When Ta3Pb (P4/mmm) is calculated with HISS, the electronic DOS in a window of about ±0.2 eV centered on the Fermi energy is 0.359 states/eV per atom and the Fermi-surface average of v$_F$ is 4.836 10⁵ m/s. We ran GGA-PBEsol on tetragonal lanthanum cobalt nickel phosphide (LaCoNiP$_2$) (#119) (+2% biaxial strain in the (001) plane, other dimensions held) and found that its electronic DOS in a window of about ±0.2 eV centered on the Fermi energy is 0.921 states/eV per atom, its spin polarization near the Fermi level is -25.68 %, its max. atomic spin moment m$_s$ is 0.652 Bohr magnetons, its E(ε) − E(0) is 11.10 meV per atom and its mean in-plane stress (negative in compression) is 5.527 GPa. When WPt2Ni (I4/mmm) is calculated with HISS, the electronic DOS in a window of about ±0.2 eV centered on the Fermi energy is 0.391 states/eV per atom, the Fermi-surface average of v$_F$ is 5.036 10⁵ m/s, the arithmetic mean of the Voigt and Reuss shear moduli is 137.8 GPa, the isotropic Young's modulus in the Voigt–Reuss–Hill (VRH) scheme is 362.5 GPa, the single-crystal elastic constant C11 is 428.5 GPa and the single-crystal elastic constant C12 is 291.1 GPa. When trigonal HfSnSe$_2$Te$_2$ (#156) is calculated with DFT-LDA, the electronic DOS in a window of about ±0.2 eV centered on the Fermi energy is 0.276 states/eV per atom. When Sn2AsS (R-3m) (-1.2% uniaxial strain along [11-20]) is calculated with r²SCAN, the electronic DOS in a window of about ±0.2 eV centered on the Fermi energy is 0.467 states/eV per atom, the Fermi-surface average of v$_F$ is 7.075 10⁵ m/s, the E(ε) − E(0) is 0.411 meV per atom and the σ$_{uniaxial}$ (tensile > 0) is -0.596 GPa. We ran mBEEF on tetragonal TiCuAl$_3$ intermetallic (#107) (remark: doubtful: the average over energy may be far from the value at the Fermi level itself, and can even change the other way) and found that its electronic DOS in a window of about ±0.2 eV centered on the Fermi energy is 0.363 states/eV per atom. We ran PBEsol+U+SOC on PbCr2O6 (P-31m) and found that its electronic DOS in a window of about ±0.2 eV centered on the Fermi energy is 0.481 states/eV per atom, its max. atomic spin moment m$_s$ is 1.858 Bohr magnetons and its largest absolute orbital contribution to an atom's magnetic moment is 0.037 Bohr magnetons. When HfW2AlN4 (P3m1) is calculated with mBEEF, the electronic DOS in a window of about ±0.2 eV centered on the Fermi energy is 0.522 states/eV per atom. We ran r²SCAN on tetragonal iridium zinc silicide (Ir$_2$ZnSi) (#123) and found that its electronic DOS in a window of about ±0.2 eV centered on the Fermi energy is 0.318 states/eV per atom, its direction-averaged ω$_p$ is 6.015 eV, its bare in-plane plasma frequency ω$_p$,ab is 5.842 eV, its c-axis Drude plasma frequency is 6.347 eV, its orientation-averaged ρλ product is 11.69 10⁻¹⁶ Ω m² and its in-plane ρλ product is 14.64 10⁻¹⁶ Ω m². We ran HSE03 on orthorhombic Rh$_2$Ni$_3$ intermetallic (#71) (-1.5% biaxial strain in the (100) plane) and found that its electronic DOS in a window of about ±0.2 eV centered on the Fermi energy is 0.418 states/eV per atom, its spin polarization near the Fermi level is -47.36 %, its max. atomic spin moment m$_s$ is 1.157 Bohr magnetons, its E(ε) − E(0) is -12.30 meV per atom and its mean in-plane stress (negative in compression) is -3.209 GPa. We ran LDA+SOC on tetragonal manganese gallium germanide (MnGaGe) (#129) (-2.4% uniaxial strain along [100]) and found that its electronic DOS in a window of about ±0.2 eV centered on the Fermi energy is 0.720 states/eV per atom, its max. atomic spin moment m$_s$ is 2.010 Bohr magnetons and its largest absolute orbital contribution to an atom's magnetic moment is 0.028 Bohr magnetons. In experiments on unstrained MnGaGe (Cu2Sb type, P4/nmm), the ordered moment is 1.66 μB (for Mn, M(I) site). When ZrAl3-type Pd$_3$In (#139) (+2% uniaxial strain along [001]) is calculated with r2SCAN+SOC, the electronic DOS in a window of about ±0.2 eV centered on the Fermi energy is 0.322 states/eV per atom, the E(ε) − E(0) is 1.428 meV per atom and the σ$_{uniaxial}$ (tensile > 0) is 1.439 GPa. We ran HSE on V3B4 (Immm) (on the lattice of Mo3B4) and found that its electronic DOS in a window of about ±0.2 eV centered on the Fermi energy is 0.344 states/eV per atom. When orthorhombic Hf$_2$V$_2$C$_3$N (#47) (on the lattice of Hf2Ta2C3N) is calculated with DFT-LDA, the electronic DOS in a window of about ±0.2 eV centered on the Fermi energy is 0.417 states/eV per atom. We ran vdW-DF-cx on orthorhombic TaNb$_3$ intermetallic (#63) and found that its electronic DOS in a window of about ±0.2 eV centered on the Fermi energy is 1.437 states/eV per atom. We ran OFR2 on trigonal SnGe$_3$C$_2$ (#156) and found that its electronic DOS in a window of about ±0.2 eV centered on the Fermi energy is 0.117 states/eV per atom. When orthorhombic W$_2$SiC (#44) is calculated with OFR2, the electronic DOS in a window of about ±0.2 eV centered on the Fermi energy is 0.248 states/eV per atom and the Fermi-surface average of v$_F$ is 4.510 10⁵ m/s. When Ag5Zn (P-6m2) is calculated with DFT-LDA, the electronic DOS in a window of about ±0.2 eV centered on the Fermi energy is 0.297 states/eV per atom. We ran r²SCAN on B2 RuAl (Pm-3m) (-4.5% uniaxial strain along [111], other dimensions held) and found that its electronic DOS in a window of about ±0.2 eV centered on the Fermi energy is 0.698 states/eV per atom, its Fermi-surface average of v$_F$ is 6.135 10⁵ m/s, its direction-averaged ω$_p$ is 8.288 eV, its bare in-plane plasma frequency ω$_p$,ab is 8.236 eV, its c-axis Drude plasma frequency is 8.391 eV and its orientation-averaged ρλ product is 5.478 10⁻¹⁶ Ω m². When monoclinic In$_3$GaP$_2$Sb$_2$ (#12) is calculated with r2SCAN-L, the electronic DOS in a window of about ±0.2 eV centered on the Fermi energy is 0.434 states/eV per atom. We ran r²SCAN on MnCo (Pmma) (+1% biaxial strain in the (001) plane) and found that its electronic DOS in a window of about ±0.2 eV centered on the Fermi energy is 0.882 states/eV per atom, its Fermi-surface average of v$_F$ is 3.017 10⁵ m/s, its E(ε) − E(0) is 4.168 meV per atom and its mean in-plane stress (negative in compression) is 6.290 GPa. We ran r2SCAN+rVV10 on cubic MgZrNi$_2$ intermetallic (#225) (+1.5% shear strain between [001] and [110]) and found that its electronic DOS in a window of about ±0.2 eV centered on the Fermi energy is 0.684 states/eV per atom, its Fermi-surface average of v$_F$ is 4.833 10⁵ m/s, its E(ε) − E(0) is 0.744 meV per atom and its tangential stress is 1.038 GPa. When orthorhombic ZnPt$_2$In intermetallic (#25) (+0.5% biaxial strain in the (010) plane) is calculated with HSE, the electronic DOS in a window of about ±0.2 eV centered on the Fermi energy is 0.225 states/eV per atom, the Fermi-surface average of v$_F$ is 12.64 10⁵ m/s, the E(ε) − E(0) is 0.605 meV per atom and the mean in-plane stress (negative in compression) is 1.302 GPa. When TiMnSb (P4/nmm) is calculated with DFT-LDA, the electronic DOS in a window of about ±0.2 eV centered on the Fermi energy is 0.550 states/eV per atom.